Simulation summary

Cd6TeS3Se2 (Cm), neutral Cd vacancy (site 6 of 6), 36-atom cell, from the pure elements
functional: DFT-PBE
defect formation energy: 3.37 eV

3R-MoS2 (R3m), sheet, 1 layer
functional: vdW-DF2
me*: 0.52 m_0